Simulation summary

Crystal & Symmetry & Theory & Shear modulus [GPa] & Young's modulus [GPa] \\
\hline
CaCu₃Zn₂V₂O₁₂ & No. 201 & r2SCAN & 93 & 241 \\
zinc hafnium nitride (ZnHfN₂) & No. 33 & r2SCAN & 51 & 137 \\
sodium barium copper phosphide (NaBa₃Cu₃P₃) & No. 160 & r2SCAN+rVV10 & 17 & 43 \\
lutetium niobium oxide (LuNb₃O₆) & No. 182 & r2SCAN & 115 & 281 \\
lutetium gallium oxide (LuGaO₃) & No. 148 & r2SCAN & 71 & 189 \\
magnesium mercury telluride (Mg₂HgTe₃) & No. 36 & r2SCAN+rVV10 & 13 & 34 \\
vanadium sulfide (V₄S₅) & No. 12 & r2SCAN & 49 & 120 \\
CsAgIn₄ intermetallic & No. 129 & r2SCAN+rVV10 & 10 & 27 \\
gadolinium lutetium protactinium oxide (Gd₃LuPa₄O₁₆) & No. 115 & r2SCAN & 85 & 225 \\
tantalum molybdenum telluride (Ta₂MoTe₆) & No. 12 & r2SCAN+D4 & 21 & 52 \\
lanthanum yttrium aluminum oxide (LaY₂Al₃O₉) & No. 62 & r2SCAN & 123 & 307 \\
CdIn₆SnTe₈Se₄ & No. 1 & r2SCAN+rVV10 & 13 & 33 \\
zirconium niobium carbide (ZrNb₂C₃) & No. 12 & r2SCAN & 204 & 494 \\
ZnFe₂(SeO₄)₄ & No. 2 & r2SCAN+U & 11 & 28 \\
Mg3V2O8 & Cmce & r2SCAN+rVV10 & 72 & 180 \\
AgMgGe22O46 & P-1 & r2SCAN & 119 & 301 \\
gold titanium nitride (Au₂Ti₇N₆) & No. 164 & r2SCAN & 109 & 283 \\
Ti3C & P-6m2 & PBEsol & 62 & 162 \\
barium hafnium tantalum oxide (Ba₂HfTaO₆) & No. 194 & r2SCAN & 85 & 216 \\
NbMo2O8F & P21/m & r2SCAN+rVV10 & 48 & 113 \\
Ir₂TaGa intermetallic & No. 139 & r2SCAN & 98 & 264 \\
Ca₂Sb₂O₅ & No. 11 & r2SCAN & 17 & 44 \\
CuGaSiTe₄ & No. 82 & r2SCAN+rVV10 & 23 & 58 \\
calcium indium oxide (Ca₇In₂O₁₀) & No. 2 & r2SCAN & 70 & 175 \\